Simulation summary

| Compound | Space group | Case | Method | Result |
|---|---|---|---|---|
| SrSiO3 (strontium metasilicate) | Pna21 | (0 1 0) face, film thickness 5.6 Å | HSE12s | CBM depth below vacuum 1.28 eV |
| lanthanum zirconium oxide (La2ZrO5) | Cmcm | substitutional calcium impurity at the lanthanum site (CaLa), 1 in every 8 substituted | HSE06 | lattice constant a 4.207 Å; unit-cell parameter b 11.93 Å; c-axis length 11.13 Å; mean dopant–neighbour distance over the 6 closest atoms 2.380 Å; relative variation of the volume per atom -0.725 % |